rev-vdW-DF2 predicts that a 2D sheet of titanium(IV) sulfide (TiS2) (remark: doubtful) has a vacuum work function of 5.91 eV.